Compound & System & Theory & Remark & Result \\
\hline
clean amorphous Al$_{2}$O$_{3}$ surface & ligand transfer O* + COCl2 → O-COCl* + Cl*, which hands Cl to a top Al atom (originally bonded to 3 O), A = 1.11 nm² per surface cell & transition-state theory on ωB97M-V//r2SCAN+rVV10 & not checked against measurements; a higher saddle may lie on the way; one patch of a glass that a learned potential made; the ligand ends on another atom; the saddle covers only a later part of the step & log10 of the unimolecular rate constant in s⁻¹ at 150 °C, adsorbed state to transition state 5.6; log10 of the unimolecular rate constant in s⁻¹ at 250 °C, adsorbed state to transition state 7.0; log10 of the unimolecular rate constant in s⁻¹ at 350 °C, adsorbed state to transition state 7.9 \\
bare Ta(110) & reaction AlMe3 → AlMe2* + Me* (dissociative adsorption), 1.23 nm² cell & transition-state theory on RPBE//r2SCAN+rVV10 & r2SCAN+rVV10 missed its lab check on barriers; a barrierless path may exist; a lower path may exist & log10 of the rate coefficient in s⁻¹ for crossing the barrier out of the adsorbed state at 100 °C 9.3; log10 of the rate coefficient in s⁻¹ for crossing the barrier out of the adsorbed state at 200 °C 10.0; log10 of the rate coefficient in s⁻¹ for crossing the barrier out of the adsorbed state at 300 °C 10.5; log10 of the rate coefficient in s⁻¹ for crossing the barrier out of the adsorbed state at 400 °C 10.9 \\
OH/NH-terminated β-Si$_{3}$N$_{4}$(0001) (6.0 OH/nm², 6.0 NH/nm²) & etch step (*N)2(*NH)SiF + HF(g) → (*N)2SiF2···*NH2 (HF adding across the Si-N back bond (to *NH)), 1.50 nm² slab model & transition-state theory on HSE06-D3(BJ)//r2SCAN+rVV10 with a ωB97M-V cluster correction & r2SCAN+rVV10 missed its lab check on barriers; the surface is metastable, as it has a lower form & common logarithm of the rate coefficient in s⁻¹ for crossing the barrier from the adsorbed state at 25 °C -11.5; common logarithm of the rate coefficient in s⁻¹ for crossing the barrier from the adsorbed state at 250 °C -1.3; common logarithm of the rate coefficient in s⁻¹ for crossing the barrier from the adsorbed state at 600 °C 4.1 \\
OH/H-terminated Si(100)-(2×1) (one of each per dimer, all OH on the same side of the dimer row) & reaction O-H* + O-GaMe2* → (O)2GaMe* + CH4 (later ligand exchange; following O-H* + GaMe3 → O-GaMe2* + CH4; the grafted Ga is bonded to one O and one OH of the surface), lateral cell size 1.18 nm² & transition-state theory on HSE06-D3(BJ)//r2SCAN+rVV10 with a CCSD(T) cluster correction & r2SCAN+rVV10 missed its lab check on barriers & log₁₀(k/s⁻¹) for barrier crossing at 100 °C -3.3; log₁₀(k/s⁻¹) for barrier crossing at 200 °C 0.0; log₁₀(k/s⁻¹) for barrier crossing at 300 °C 2.2; log₁₀(k/s⁻¹) for barrier crossing at 400 °C 3.7 \\
α-cristobalite SiO2(101) with 4.9 single silanols per nm² & reaction O-Ti(OMe)3* + H2O → O-Ti(OH)(OMe)2* + MeOH (co-reactant's ligand exchange; following O-H* + Ti(OMe)4 → O-Ti(OMe)3* + MeOH; the grafted Ti is bonded to one O and one OH of the surface), 1.63 nm² cell & transition-state theory on HSE06-D3(BJ)//r2SCAN+rVV10 with a CCSD(T) cluster correction & r2SCAN+rVV10 missed its lab check on barriers; the products lie above the transition state & common logarithm of the rate coefficient in s⁻¹ for reaction from the adsorbed state at T = 400 °C 9.3 \\
Si0.5Ge0.5(100)-(2×1), with one Cl on each dimer atom & etch step (*Ge)GeCl3 → *GeCl + GeCl2(g) (GeCl2 leaving; once the site has reacted with 2 HCl), at the Ge that starts bonded to Cl at 2.15, Cl at 2.15, Cl at 2.16 and Ge at 2.49 Å, whose 2.15 Å bond breaks, whose 2.49 Å bond breaks, 1.22 nm² cell & transition-state theory on rev-vdW-DF2//r2SCAN+rVV10 & r2SCAN+rVV10 missed its lab check on barriers; includes the strain of a crowded layer; one random arrangement of the alloy & log10(k/s⁻¹) for barrier crossing at 25 °C 1.5; log10(k/s⁻¹) for barrier crossing at 250 °C 6.6; log10(k/s⁻¹) for barrier crossing at 600 °C 9.3 \\
anatase TiO$_{2}$(001) with a terminal hydroxyl coverage of 4.7 OH/nm² & reaction O-H* + ZrCl4 → O-ZrCl3* + HCl (first ligand exchange), lateral cell area of 1.28 nm² & transition-state theory on HSE06-D3(BJ)//r2SCAN+rVV10 & r2SCAN+rVV10 missed its lab check on barriers & log10 of the rate coefficient in s⁻¹ for crossing the barrier out of the adsorbed state at 100 °C 3.9; log10 of the rate coefficient in s⁻¹ for crossing the barrier out of the adsorbed state at 200 °C 5.8; log10 of the rate coefficient in s⁻¹ for crossing the barrier out of the adsorbed state at 300 °C 7.0; log10 of the rate coefficient in s⁻¹ for crossing the barrier out of the adsorbed state at 400 °C 7.8 \\
amorphous InGaZnO$_{4}$ with 6.9 OH/nm² & reaction O-WCl4* + H2O → O-WCl3(OH)* + HCl (co-reactant's ligand exchange; following O-H* + WCl5 → O-WCl4* + HCl; the grafted W is bonded to one O and one OH of the surface), lateral cell area of 1.16 nm² & transition-state theory on r2SCAN+rVV10 & this method missed its lab check on barriers; a higher saddle may lie on the way; a lower path may exist; one patch of a glass that a learned potential made; the barrier may be largely the molecule's release from another site; the products lie above the transition state; the reference surface relaxed to a lower form; the starting fragment isn't quite the equation's & log10 of the rate coefficient in s⁻¹ for crossing the barrier out of the adsorbed state at 400 °C 3.3 \\
bare wurtzite ZnO(10-10) & ligand transfer O* + GeF4 → O-GeF3* + F*, which hands F to a top Zn atom (originally bonded to 3 O), 1.34 nm² cell & transition-state theory on ωB97M-V//r2SCAN+rVV10 & not checked against measurements; a higher saddle may lie on the way; the saddle covers only a later part of the step & log10 of the unimolecular rate constant in s⁻¹ at 150 °C, adsorbed state to transition state 3.5; log10 of the unimolecular rate constant in s⁻¹ at 250 °C, adsorbed state to transition state 5.1; log10 of the unimolecular rate constant in s⁻¹ at 350 °C, adsorbed state to transition state 6.2 \\
La$_{2}$O$_{3}$ (0001) (hexagonal, hydroxylated, 10.0 OH/nm²) & reaction O-H* + O-La(C5H5)2* → (O)2La(C5H5)* + CpH (later ligand exchange; following O-H* + LaCp3 → O-La(C5H5)2* + CpH; the grafted La is bonded to one O and two OH of the surface), lateral cell area of 1.20 nm² & transition-state theory on r2SCAN+rVV10 & this method missed its lab check on barriers; the products lie above the transition state & log10 of the rate constant in s⁻¹ at 100 °C -0.7; log10 of the rate constant in s⁻¹ at 200 °C 2.2; log10 of the rate constant in s⁻¹ at 300 °C 4.0; log10 of the rate constant in s⁻¹ at 400 °C 5.3 \\
otherwise bare GaSb(110) & reaction C2H5* + H* → C2H6(g) (recombinative desorption) at two top atoms that face each other across a trough (Ga-C2H5 and Sb-H), lateral cell area of 1.58 nm² & transition-state theory on HSE06-D3(BJ)//r2SCAN+rVV10 & r2SCAN+rVV10 missed its lab check on barriers & log10 of the rate constant in s⁻¹ at 400 °C 5.0; log10 of the rate constant in s⁻¹ at 550 °C 6.4; log10 of the rate constant in s⁻¹ at 700 °C 7.4 \\
adsorbate-free AlAs(110) & reaction Te (adatom) + As (top layer) → Te (top layer) + As (adatom) (an adatom's exchange into the top layer), lateral cell area of 1.36 nm² & transition-state theory on RPBE//r2SCAN+rVV10 & not checked against measurements & log10 of the rate constant in s⁻¹ at 400 °C 6.7; log10 of the rate constant in s⁻¹ at 550 °C 7.8; log10 of the rate constant in s⁻¹ at 700 °C 8.5 \\
H/Ge(110) surface, H-covered everywhere but the reaction site & reaction GeH3* + H* → GeH2* + H2(g) (elimination from an adsorbed fragment; the group's H leaves with the other site's H) at two bonded surface atoms (Ge-GeH3 and Ge-H), lateral cell area of 1.36 nm² & transition-state theory on HSE06-D3(BJ)//r2SCAN+rVV10 with a ωB97M-V cluster correction & not checked against measurements & log10 of the rate constant in s⁻¹ at 300 °C -6.3; log10 of the rate constant in s⁻¹ at 400 °C -3.4; log10 of the rate constant in s⁻¹ at 500 °C -1.3 \\
fluorine-terminated bixbyite-type In$_{2}$O$_{3}$(111) with a F surface density of 3.4 nm⁻² & ligand transfer F* + SiCl3(CH3) → Cl* + SiFCl2(CH3), which hands Cl to a top In atom (originally bonded to 3 O and 3 F), A = 1.78 nm² per surface cell & transition-state theory on ωB97M-V//r2SCAN+rVV10 & r2SCAN+rVV10 missed its lab check on barriers; the reagent may bind far more strongly at the surface's O & log10 of the unimolecular rate constant in s⁻¹ at 150 °C, adsorbed state to transition state 2.2; log10 of the unimolecular rate constant in s⁻¹ at 250 °C, adsorbed state to transition state 3.9; log10 of the unimolecular rate constant in s⁻¹ at 350 °C, adsorbed state to transition state 5.1 \\
H-terminated 3C-SiC(001)-(2×1) & reaction NH2(g) + H* → NH3(g) (abstraction by a radical) at a surface Si atom, lateral cell area of 1.52 nm² & transition-state theory on rev-vdW-DF2//r2SCAN+rVV10 & r2SCAN+rVV10 missed its lab check on barriers; a higher saddle may lie on the way; an electron probably moves on adsorption; other bonds change too; the surface has already gained unpaired spins & log10 of the rate coefficient in s⁻¹ for crossing the barrier out of the adsorbed state at 1100 °C 10.1; log10 of the rate coefficient in s⁻¹ for crossing the barrier out of the adsorbed state at 1350 °C 11.1; log10 of the rate coefficient in s⁻¹ for crossing the barrier out of the adsorbed state at 1600 °C 11.8 \\
GaN (0001) slab carrying 0.75 F per top Ga & ligand transfer F* + Hacac → acac* + HF, which hands acac to a top Ga atom (originally bonded to 3 N and 3 F), A = 1.40 nm² per surface cell & transition-state theory on HSE06-D3(BJ)//r2SCAN+rVV10 & r2SCAN+rVV10 missed its lab check on barriers; a higher saddle may lie on the way; other bonds change too; the barrier may be largely the molecule's release from another site; the polar slab has an unscreened field; the products lie above the transition state & log10 of the unimolecular rate constant in s⁻¹ at 150 °C, adsorbed state to transition state 7.3; log10 of the unimolecular rate constant in s⁻¹ at 250 °C, adsorbed state to transition state 8.3; log10 of the unimolecular rate constant in s⁻¹ at 350 °C, adsorbed state to transition state 9.0 \\